* InAl3B4As8 [Cm, no. 8], neutral As on the B site (AsB) (site 2 of 4), supercell size: 48 atoms, reference: pure elements: GGA-PBEsol defect formation enthalpy ΔH_f 0.59 eV
* GaAl6P4As3 [R3m, no. 160], neutral missing As atom (VAs) (site 1 of 3), supercell size: 42 atoms, reference: pure elements: PET-OMat-S (machine-learned potential) defect formation enthalpy ΔH_f 3.43 eV